Computed values

ordered Mg0.5Cd0.25Zn0.25O (Cm), biaxial ε∥ = -0.5%, (001) plane by HISS -> theoretical smallest direct gap 3.836 eV